Q: What does GGA-PBE give for CdSnSeTe (P3m1) (on the lattice of CdZnSeTe)?
A: The mean nearest-neighbour (NN) spacing is 2.597 Å and the mean distance between the tin site and the 4 closest atoms is 2.722 Å.

Task: estimate the GGA-PBEsol result for CsSn (Cmcm) (in the CsGe lattice).
Answer: mean nearest-neighbour (NN) spacing 3.201 Å and mean distance between the tin site and the 2 closest atoms 2.767 Å

Q: What does GGA-PBEsol give for MoNbW₂ (Pmmm) (+3.38% [100]/[001] shear strain)?
A: The mean nearest-neighbour (NN) spacing is 2.711 Å, the shortest W–X distance (X in the first shell) is 2.711 Å and the largest W–ligand distance in the first coordination shell is 2.799 Å.

Q: What does GGA-PBEsol give for Ag₃In (Pm3̄m) (in the Cd₃In lattice)?
A: The mean nearest-neighbour (NN) spacing is 3.144 Å and the mean distance between the silver site and the 12 closest atoms is 3.144 Å.

Task: estimate the GGA-PBE result for AlO₆Y₃ (Cm) (+0.75% [100]/[010] shear strain).
Answer: mean nearest-neighbour (NN) spacing 2.063 Å, shortest Al–X distance (X in the first shell) 1.742 Å and largest Al–ligand distance in the first coordination shell 1.910 Å

Q: What does r²SCAN give for Si₅Ta₃ (Pmmm) (in the Ta₃As₅ lattice)?
A: The mean nearest-neighbour (NN) spacing is 2.692 Å and the mean distance between the Si site and its first-shell neighbors is 2.972 Å.

Q: What does GGA-PBEsol give for Ge₃Ta₅ (P6₃/mcm) (in the Ta₅Si₃ lattice)?
A: The mean nearest-neighbour (NN) spacing is 2.590 Å and the mean distance between the germanium site and the 11 closest atoms is 2.746 Å.

Task: estimate the GGA-PBEsol result for Co₂KMg₉ (P6/mmm) (in the KCo₂In₉ lattice).
Answer: mean nearest-neighbour (NN) spacing 2.726 Å and mean distance between the Mg site and its first-shell neighbors 2.973 Å